Calculated properties

Within HSE06, Fe on Ga's site next to Sn on Ga's site in wurtzite GaN in P63mc (net spin 5 μB at charge +1 and 4 μB at charge 0, in a metastable form at charge 0) is found to have a donor level (0/+) above Ev of 2.25 eV and a donor ionization energy (0/+) of 0.96 eV.
Within r²SCAN with HSE06 band edges, the point defect Er_Ti in anatase TiO2 in I41/amd, No. 141 (remark: a charge may not be stable; the host's gap is unsure; the carriers probably lie mostly on the host's atoms; this method missed its lab check; 4f levels left out) is found to have a transition level (-/+) above Ev of 0.82 eV and a transition level (-/+) below Ec of 2.81 eV.
Fe on Mo's site beside a vacancy of Te in free-standing monolayer 2H-MoTe2 was studied in rev-vdW-DF2 (remark: such values missed their lab check), where its double acceptor level (2-/-) above Ev equals 1.72 eV, its double acceptor level (2-/-) below Ec equals -0.61 eV and its vacuum-aligned ε(-1/-2) equals -3.36 eV.
The (Ti_Hf + Mg_Hf) complex in ZrHfO4 in Pc, No. 7 (ordered alloy, lowest-energy configuration for each charge state) was studied in HSE06 (remark: its two charges lie on unlike sites or axes; not checked against measurements), where its transition level (2-/0) above Ev equals 1.14 eV, its pressure coefficient of the (0/-2) charge transition level with respect to the valence band edge equals 4 meV/GPa and its ∂(E_CBM − ε(0/-2))/∂P equals 7 meV/GPa.
Within r²SCAN, the (H_i + Ga_Si) complex in zincblende SiGe in F-43m, No. 216 (chemically ordered alloy, total spin moment of 1 μ_B in the -1 charge state and 0 μ_B in the -2 charge state, with the -1 state in a metastable geometry) (remark: one charge is never the lowest (negative U); the pair isn't bound at some charges; depends on the cell's size; this method missed its lab check) is found to have a double acceptor level (2-/-) above Ev of 0.30 eV and a double acceptor level (2-/-) below Ec of 0.47 eV.
Within r²SCAN with HSE06 band edges + a polaron self-interaction correction, the point defect Mg_Al in Al8SbAs7 in F-43m, No. 216 (ordered alloy, 16e, local environment 3As+1Sb, average bond 2.49 Å) (remark: may be too deep; this method missed its lab check) is found to have an acceptor ionization energy (-/0) of 0.46 eV and an acceptor level (-/0) below Ec of 1.19 eV.
Within DD-r²SCAN, a vacancy of N next to interstitial H in beta-Si3N4 in P63/m (on the N site with 3 Si neighbours at a mean 1.74 Å, net spin 1 μB at charge -1 and 0 μB at charge -2, in a metastable form at charge -2) (remark: one charge is never the lowest (negative U)) is found to have a double acceptor level (2-/-) above Ev of 4.68 eV and a double acceptor level (2-/-) below Ec of 2.27 eV.
Within DD-RSH-CAM, the point defect Mn_Al in Al7GaN8 in Cm, No. 8 (chemically ordered alloy, 4b site, 4 N neighbors, mean bond length 1.89 Å) (remark: less sure for a partly filled d or f shell; this method missed its lab check) is found to have a double donor level (+/2+) above Ev of 0.51 eV, a double donor level (+/2+) below Ec of 5.48 eV, a donor level (0/+) above Ev of 1.15 eV, a donor ionization energy (0/+) of 4.83 eV, an acceptor ionization energy (-/0) of 2.32 eV and an acceptor level (-/0) below Ec of 3.66 eV.
The point defect Ba_Ga in Al3GaP4 in P-43m, No. 215 (chemically ordered alloy) was studied in G0W0@r²SCAN + r²SCAN relaxation energies (remark: not converged with the cell's size; not checked against measurements), where its donor level (0/+) above Ev equals 0.54 eV and its acceptor ionization energy (-/0) equals 1.10 eV.
The point defect C_O in m-ZrO2 (oxygen site having 3 zirconium neighbours, mean distance 2.09 Å, excess of spin-up over spin-down worth 0 μB at charge +4 and 1 μB at charge +3) was studied in HISS (remark: it has rearranged away from the named sites; this method missed its lab check), where its transition level (3+/4+) above Ev equals 3.12 eV and its transition level (3+/4+) below Ec equals 3.02 eV.
Interstitial B in InAl3As4 in P-43m (an ordered alloy) was studied in HSE06 (remark: a charge may not be stable; a lower state may be missing; this method missed its lab check), where its transition level (+/3+) above Ev equals 0.08 eV and its transition level (+/3+) below Ec equals 2.07 eV.
Se on N's site in Ta3N5 in Cmcm (on the 8f site with 3 Ta neighbours at a mean 2.01 Å) was studied in HSE06 (remark: an unsure finite-size correction; this method missed its lab check), where its transition level (3+/5+) above Ev equals 0.69 eV and its transition level (3+/5+) below Ec equals 1.58 eV.
Within r²SCAN+rVV10 with HSE06 band edges, Cd on Mo's site in 2H-MoSe2 in P63/mmc is found to have a double acceptor level (2-/-) above Ev of 1.05 eV and a double acceptor level (2-/-) below Ec of 0.35 eV.
The point defect Nb_Al in Al3InP4 in P-43m, No. 215 (chemically ordered alloy) was studied in HSE06 (remark: less sure for a partly filled d or f shell; the host's gap may be too narrow), where its donor level (0/+) above Ev equals 1.02 eV and its donor ionization energy (0/+) equals 1.38 eV.
The (V_C + F_C) complex in 4H-SiC (one C(h) and one C(k) site, total magnetic moment 1 μB in charge state +2 and 0 μB in charge state +1, metastable configuration for charge +2) was studied in HISS (remark: it has rearranged away from the named sites; this method missed its lab check), where its double donor level (+/2+) above Ev equals 1.02 eV and its double donor level (+/2+) below Ec equals 2.67 eV.
an extra Rh atom in amorphous HfAl2O5 (mean over cells' lowest sites) was studied in r²SCAN+rVV10 on r²SCAN geometries (remark: not checked against measurements; a learned potential made the glass), where its triple donor level (2+/3+) above Ev equals 1.17 eV, its double donor level (+/2+) above Ev equals 1.62 eV, its donor level (0/+) above Ev equals 2.81 eV and its acceptor ionization energy (-/0) equals 3.10 eV.
The (Sb_Ge + As_Ge) complex in rutile GeO2 (lowest-energy structure taken separately for each charge) was studied in DD-r²SCAN (remark: the pair may not be bound; its two charges lie on unlike sites or axes; not checked against measurements), where its transition level (0/2+) above Ev equals 4.16 eV, its pressure coefficient of the (+2/0) charge transition level with respect to the valence band edge equals 34 meV/GPa and its ∂(E_CBM − ε(+2/0))/∂P equals 19 meV/GPa.
The point defect F_O in α-Al2O3 in R-3c, No. 167 (M_tot = 0 μ_B at q = +1, M_tot = 1 μ_B at q = 0) was studied in r²SCAN (remark: one charge is never the lowest (negative U); one charge would lose its carrier to a band; this method missed its lab check), where its donor level (0/+) above Ev equals 7.26 eV and its donor ionization energy (0/+) equals -0.10 eV.
Within DD-PBE0 on r²SCAN geometries, an extra Zn atom in amorphous Zr2Al2O7 (mean over cells' lowest sites) (remark: not checked against measurements; a learned potential made the glass; charge or spin leaves the guest in some cells) is found to have a transition level (0/2+) above Ev of 4.52 eV.
The point defect Mn_i in tetragonal TiBaO3 was studied in HSE06 (remark: the perfect host is probably unstable at 0 K; a lower state may be missing; less sure for a partly filled d or f shell; the host's gap is unsure; this method missed its lab check), where its triple donor level (2+/3+) above Ev equals 2.78 eV and its triple donor level (2+/3+) below Ec equals 0.57 eV.
N on O's site next to interstitial H in Si2N2O in Cmc21 (in its lowest form at each charge) was studied in HSE06 (remark: the pair may not be bound; not checked against measurements), where its transition level (2-/0) above Ev equals 5.49 eV, its pressure coefficient of the (0/-2) charge transition level with respect to the valence band edge equals 31 meV/GPa and its ∂(E_CBM − ε(0/-2))/∂P equals 27 meV/GPa.
Y on C's site in Si2CN4 in Aea2 was studied in HSE06 (remark: the host's gap may be too narrow; not checked against measurements), where its triple donor level (2+/3+) above Ev equals 1.19 eV, its triple donor level (2+/3+) below Ec equals 4.59 eV, its double donor level (+/2+) above Ev equals 1.69 eV, its double donor level (+/2+) below Ec equals 4.09 eV, its donor level (0/+) above Ev equals 1.94 eV and its donor ionization energy (0/+) equals 3.84 eV.
Within HSE06, an adatom of Au on free-standing monolayer WSe2 (2H) under 2% biaxial compression (remark: such values missed their lab check) is found to have an acceptor ionization energy (-/0) of 1.65 eV, an acceptor level (-/0) below Ec of 0.50 eV and a vacuum-aligned ε(0/-1) of -3.75 eV.
Within DD-RSH-CAM, interstitial W in rhombohedral LaAlO3 in R-3c (remark: a lower state may be missing; spin-orbit coupling matters here, and is left out; less sure for a partly filled d or f shell; r2SCAN misplaces the host's 4f levels; the host's gap may be too wide; the guest may have taken a host atom's site; this method missed its lab check) is found to have a transition level (4+/5+) above Ev of 3.29 eV, a transition level (4+/5+) below Ec of 3.13 eV, a transition level (2+/4+) above Ev of 3.66 eV and a transition level (2+/4+) below Ec of 2.75 eV.
The point defect Zn_Nb in ζ-Nb2O5 was studied in G0W0@r²SCAN + r²SCAN relaxation energies (remark: the host's gap is unsure; the carriers probably lie mostly on the host's atoms; a doubtful quasiparticle; not converged with the cell's size; not checked against measurements), where its triple donor level (2+/3+) above Ev equals 0.41 eV and its double donor level (+/2+) above Ev equals 0.39 eV.
The (H_i + V_Si) complex in alpha-quartz SiO2 in P3221, No. 154 (M_tot = 0 μ_B at q = -1, M_tot = 1 μ_B at q = -2) was studied in HSE06 (remark: one charge is never the lowest (negative U)), where its double acceptor level (2-/-) above Ev equals 4.54 eV and its double acceptor level (2-/-) below Ec equals 3.29 eV.
The point defect Sb_Si in ZrSiO4 in I41/amd, No. 141 was studied in HSE06 (remark: the host's gap may be too narrow; this method missed its lab check), where its transition level (-/+) above Ev equals 3.86 eV and its transition level (-/+) below Ec equals 2.59 eV.
N on O's site in B-Ta2O5 in C2/c (on the 8f site with 2 Ta neighbours at a mean 1.92 Å) was studied in DD-RSH-CAM (remark: an unsure finite-size correction; this method missed its lab check), where its transition level (4+/5+) above Ev equals 2.73 eV and its transition level (4+/5+) below Ec equals 2.91 eV.
Within r²SCAN with HSE06 band edges, the point defect Au_i in AlGa3P4 in P-43m, No. 215 (chemically ordered alloy) (remark: a lower state may be missing; spin-orbit coupling matters here, and is left out; less sure for a partly filled d or f shell) is found to have a transition level (-/+) above Ev of 1.52 eV and a transition level (-/+) below Ec of 0.76 eV.
In on Sn's site next to Sb on Sn's site in rutile SnO2 in P42/mnm (in its lowest form at each charge) was studied in DD-r²SCAN (remark: not checked against measurements), where its donor level (0/+) above Ev equals 0.89 eV, its pressure coefficient of the (+1/0) charge transition level with respect to the valence band edge equals -7 meV/GPa and its ∂(E_CBM − ε(+1/0))/∂P equals 60 meV/GPa.
Within HSE06, the point defect Ti_C in diamond (C) (M_tot = 1 μ_B at q = +1, M_tot = 0 μ_B at q = 0) is found to have a donor level (0/+) above Ev of 0.05 eV and a donor ionization energy (0/+) of 5.25 eV.
The point defect B_Te in rhombohedral Sb2Te3 in R-3m, No. 166 (Wyckoff position 6c, coordinated by 3 Sb at an average distance of 3.00 Å) was studied in HSE06 + a hydrogenic model with r²SCAN's band mass (remark: an unsure finite-size correction; spin-orbit coupling matters here, and is left out; this method missed its lab check), where its acceptor ionization energy (-/0) equals 0.00 eV and its acceptor level (-/0) below Ec equals 0.47 eV.